Simulation summary

formula	space group	case	functional	remark	result
MoNi2Al3	P4/mmm, no. 123	-	r2SCAN	-	ρλ figure of merit for c-axis transport 14.29 10⁻¹⁶ Ω m²
MgYSiGe2	P3m1, no. 156	at the lattice parameters of MgYGaGe2	r2SCAN	-	ρλ figure of merit for c-axis transport 30.86 10⁻¹⁶ Ω m²
Ca2PtAuN	P4/mmm, no. 123	at the lattice parameters of Ca2NiAuN	r2SCAN	-	ρλ figure of merit for c-axis transport 8.895 10⁻¹⁶ Ω m²
CaLaIr	I4mm, no. 107	-	PBEsol	-	ρλ figure of merit for c-axis transport 63.16 10⁻¹⁶ Ω m²; νH 0.305; longitudinal wave velocity of the polycrystalline aggregate 2.951 km/s; polycrystalline shear wave velocity 1.564 km/s; Debye temperature from elastic constants 172.1 K
PdAuSn2	P-3m1, no. 164	-	PBEsol	-	ρλ figure of merit for c-axis transport 12.72 10⁻¹⁶ Ω m²
CaHfGa	P4/nmm, no. 129	-	r2SCAN	-	ρλ figure of merit for c-axis transport 68.95 10⁻¹⁶ Ω m²
Ti2CS	R3m	-	r2SCAN	-	ρλ figure of merit for c-axis transport 124.6 10⁻¹⁶ Ω m²
Ta2Ru3	I4/mmm, no. 139	-	PBEsol	-	ρλ figure of merit for c-axis transport 40.00 10⁻¹⁶ Ω m²
SrGa2B2N	I4/mmm	-	r2SCAN	-	ρλ figure of merit for c-axis transport 12.89 10⁻¹⁶ Ω m²
Ta2SiP3	P-4m2, no. 115	-	r2SCAN	-	ρλ figure of merit for c-axis transport 63.36 10⁻¹⁶ Ω m²
Y2CoCuC	P4/mmm, no. 123	-	r2SCAN	-	ρλ figure of merit for c-axis transport 11.90 10⁻¹⁶ Ω m²
PdAg3	I4/mmm, no. 139	-	PBEsol	-	ρλ figure of merit for c-axis transport 9.447 10⁻¹⁶ Ω m²; structural energy difference relative to the Pm-3m form 0.74 meV atom⁻¹
ScPdSi	P63/mmc, no. 194	at the lattice parameters of LaPdSi	r2SCAN	-	ρλ figure of merit for c-axis transport 27.80 10⁻¹⁶ Ω m²
BaSrCa2Li	P4/mmm, no. 123	at the lattice parameters of BaSrCa2Cu	PBEsol	-	ρλ figure of merit for c-axis transport 28.53 10⁻¹⁶ Ω m²
MgCu5	P-62m, no. 189	-	r2SCAN	-	ρλ figure of merit for c-axis transport 6.671 10⁻¹⁶ Ω m²
SrLaPd2As2	P-3m1, no. 164	-	r2SCAN	-	ρλ figure of merit for c-axis transport 1357 10⁻¹⁶ Ω m²
ruthenium dioxide	P42/mnm, no. 136	-	r2SCAN	-	ρλ figure of merit for c-axis transport 14.77 10⁻¹⁶ Ω m²
Lu3Ag2Al	P-3m1, no. 164	at the lattice parameters of Y3Ag2Al	r2SCAN	-	ρλ figure of merit for c-axis transport 16.63 10⁻¹⁶ Ω m²
Ti5Ru	P4/mmm	-	r2SCAN	-	ρλ figure of merit for c-axis transport 17.55 10⁻¹⁶ Ω m²
Ag3ZnIn2	P4/mmm, no. 123	-	r2SCAN	-	ρλ figure of merit for c-axis transport 12.33 10⁻¹⁶ Ω m²
ZnAl	R-3m	-	r2SCAN	-	ρλ figure of merit for c-axis transport 6.298 10⁻¹⁶ Ω m²
HfVAl	P4/nmm	on the lattice of HfVGa	r2SCAN	-	ρλ figure of merit for c-axis transport 16.91 10⁻¹⁶ Ω m²
GaSn	P-6m2, no. 187	-	PBEsol	-	ρλ figure of merit for c-axis transport 5.884 10⁻¹⁶ Ω m²
Ca2Rh3As	R-3m, no. 166	-	r2SCAN	-	ρλ figure of merit for c-axis transport 14.33 10⁻¹⁶ Ω m²
ZrNb2C2	R-3m, no. 166	-	r2SCAN	-	ρλ figure of merit for c-axis transport 24.48 10⁻¹⁶ Ω m²
BaIn5	P6/mmm, no. 191	-	r2SCAN	-	ρλ figure of merit for c-axis transport 29.05 10⁻¹⁶ Ω m²
TaWSi2As2	P4mm	-	r2SCAN	-	ρλ figure of merit for c-axis transport 36.13 10⁻¹⁶ Ω m²
Zn2InAl2	I4/mmm, no. 139	-	PBEsol	-	ρλ figure of merit for c-axis transport 19.71 10⁻¹⁶ Ω m²
GeHf2SiSb2	P-4m2, no. 115	at the lattice parameters of GeNb2SiSb2	PBEsol	-	ρλ figure of merit for c-axis transport 46.61 10⁻¹⁶ Ω m²
LaCoSi3	I4mm, no. 107	-	r2SCAN	-	ρλ figure of merit for c-axis transport 19.17 10⁻¹⁶ Ω m²
BaRh2Sn	R-3m	-	r2SCAN	doubtful	ρλ figure of merit for c-axis transport 109.8 10⁻¹⁶ Ω m²
Pt2B	P63/mmc, no. 194	-	r2SCAN	-	ρλ figure of merit for c-axis transport 9.836 10⁻¹⁶ Ω m²